Computed values

compound	symmetry	functional	result
LuBr2Cl	P1	r2SCAN+rVV10	enthalpy of formation -2.41 eV atom⁻¹
hafnium zirconium oxide (Hf3ZrO)	Pm-3m	vdW-DF3-opt1	electronic density of states near the Fermi level (within about 0.2 eV) 0.683 states/eV per atom; G_H 78.06 GPa; Hill-averaged Young's modulus 199.2 GPa; C11 228.0 GPa; C12 108.0 GPa; C44 93.11 GPa